Q: What does rSCAN give for the (100) surface of CaBiS2Br (space group C2/m) (13.2 Å film)?
A: The electron affinity is 4.29 eV.

Q: What does HSE06+D3 give for an isolated sheet of ZrSe2Cl2 (space group No. 12) (number of layers: 1)?
A: The electron affinity is 4.10 eV.

Q: What does HISS give for an isolated sheet of Ge6SnSe8 (space group No. 148) (2L)?
A: The electron affinity is 4.72 eV.

Q: What does HSE give for the (100) surface of RuNbO4 (space group P-421m) (9.6 Å film) (remark: doubtful)?
A: The electron affinity is 6.21 eV.

Task: estimate the N12-SX result for a neutral Zr vacancy (V_Zr) in a sheet of Hf2ZrS4Se2 (supercell of 36 atoms) (remark: doubtful).
Answer: electron affinity 6.58 eV

Q: What does r²SCAN give for CoCrO4(110) surface (space group No. 63) (thickness t = 13.4 Å) (remark: doubtful: the cell isn't fully relaxed)?
A: The electron affinity is 4.51 eV.

Q: What does r²SCAN give for wolframite-type MgMoO4(010) surface (thickness t = 11.4 Å)?
A: The electron affinity is 4.02 eV.

Task: estimate the HSE result for chalcopyrite MgSnSb2(110) surface (thickness t = 9.2 Å).
Answer: electron affinity 4.26 eV

Task: estimate the HISS result for Ga3Al2N2P3(010) surface (space group No. 8) (thickness t = 7.1 Å).
Answer: electron affinity 3.43 eV

Q: What does r²SCAN give for MgPtO3(11-20) surface (space group No. 161) (thickness t = 5.2 Å)?
A: The electron affinity is 6.10 eV.

Task: estimate the HISS result for MgZn2Te3(100) surface (space group No. 119) (thickness t = 10.9 Å).
Answer: electron affinity 3.11 eV

Q: What does GGA-PBEsol give for the (11-20) surface of NaLiZnTe2 (space group P3m1) (8.8 Å film)?
A: The electron affinity is 3.10 eV.